Simulation summary

Zr on the Y site (Zr_Y) in monoclinic Al₃Y₂Si₂ in No. 12 (substituted fraction x = 1/8) was studied in r²SCAN, where its substitution energy equals 0.2 eV.

As substituting for Te in Rb2ZnTe2 in Ibam (1 in 12) was studied in HSE06, where its theoretical widest gap near the Fermi level equals 1.335 eV, its theoretical gap between filled and empty levels equals 1.261 eV, its net spin moment of the cell equals 1 μB and its largest spin moment on one atom equals 0.436 μB.

Mg2Al2S2Se3 in P-3m1 was studied in HSE06+D3, where its theoretical smallest direct gap equals 2.448 eV.

NbMnRuIr in F-43m was studied in r²SCAN, where its elastic Debye temperature equals 397.5 K.

Within HISS, CaYAgS3 in C2/m is found to have a theoretical widest gap near the Fermi level of 1.994 eV and a theoretical gap between filled and empty levels of 1.994 eV.

A neutral As vacancy (site 2 of 7) in Ga2Al5As7 in R3m (42-atom cell) was studied in AM05, where its theoretical widest gap near the Fermi level equals 0.371 eV and its theoretical gap between filled and empty levels equals 0.000 eV.

Within SevenNet-0 (machine-learned potential), Nb on the W site (Nb_W) (site 1 of 3) in orthorhombic Rh₅W₃ in No. 38 (substituted fraction x = 1/12) is found to have a substitution energy of -0.8 eV.

A (001) slab of monoclinic FeCr₄ in No. 12 (9.5 Å thick) was studied in PBEsol, where its magnetic moment equals 0.3 μB/atom.